Within AM05, the (100) face of tetragonal Sc6RuCo (I4/mmm, no. 139) (11.1 Å film) (remark: doubtful: it includes the strain energy of another functional's geometry) is found to have a surface energy of 1.5 J/m2.
A (100) film of Mn2AlSi (about 8 Å thick (on the ordered crystal's own axes), with In for the outermost Al) was studied in HSE06, where its calculated band gap equals 0.0 eV.
Substitutional Sb on the Zn site (site 2 of 2) in tarbuttite (HZn2PO5) (12.5% Sb) was studied in r2SCAN, where its net spin moment of the cell equals 1 μB and its largest spin moment on one atom equals 0.368 μB.
A neutral Pt-on-Ta antisite in Ta2PtAl3 (R-3m) (24-atom cell) was studied in r2SCAN, where its mean outward shift of the defect site's first shell of neighbours equals 0.012 Å and its largest shift of a host atom equals 0.066 Å.
Within PET-OMat-S+D3(BJ) (machine-learned potential), Ga substituting for C in C (Fd-3m) (1 in 54) is found to have a substitution energy of 7.9 eV.
Within r2SCAN+SOC, a neutral Pt monovacancy (site 2 of 2) in trigonal Ti2Pt2SSe7 (P3m1, no. 156) (36-atom cell, from the pure elements) (remark: doubtful: it includes the strain energy of another functional's geometry) is found to have a defect formation energy of 3.4 eV.
Within mBEEF, a neutral In-on-Se antisite defect (site 5 of 6) in trigonal In5Ga3Te2Se6 (P3m1, no. 156) (48-atom cell) (remark: doubtful: the moment doesn't fit the electron count, so bands are partly filled on this k-mesh) is found to have a net spin moment of the cell of 0.759 μB and a largest spin moment on one atom of 0.113 μB.
Nb substituting for Se in CuSeO4 (C2/c) (1 in 6) was studied in HSE06, where its calculated gap between filled and empty levels equals 0.135 eV, its net spin moment of the cell equals 5 μB and its largest spin moment on one atom equals 0.769 μB.